Simulation summary

With VASP (r²SCAN) with the Fermi model, we obtain for the junction in Si obtained by diffusing As from a 20 nm surface layer at 1×10²¹ cm⁻³ into a substrate with 1×10¹⁸ cm⁻³ In for 8 s at 950 °C with 3 times as many interstitials an anneal-induced dopant drive-in of 5.69 nm, a sheet resistance of 542 Ω/sq, a profile slope at xj of 0.871 nm/decade and an active dopant concentration at the surface of 7.79 10¹⁹ cm⁻³.
With VASP (r²SCAN) with the Fermi model, we obtain for silicon with an initial P concentration of 7.5×10²⁰ cm⁻³ in the top 37 nm and 1×10¹⁸ cm⁻³ background B, after 0.0018 s of diffusion at 1250 °C and 0.6 times the interstitial level an anneal-induced dopant drive-in of 8.52 nm, a sheet resistance of 126 Ω/sq, a profile slope at xj of 0.808 nm/decade and an active dopant concentration at the surface of 32.4 10¹⁹ cm⁻³.
Calculations on 20 nm P-doped Si (4.6×10²⁰ cm⁻³) on In-doped Si (1×10¹⁸ cm⁻³) after annealing at 1200 °C for 0.0035 s with VASP (LDA) yield an anneal-induced dopant drive-in of 5.87 nm, a sheet resistance of 233 Ω/sq, a profile slope at xj of 0.797 nm/decade and an active dopant concentration at the surface of 35.3 10¹⁹ cm⁻³.